Simulation summary

[PBEsol] Pd4Au3Al in I4/mmm, neutral Au-on-Al antisite defect, 32-atom cell, μi = μi(pure element): defect formation energy = 2.37 eV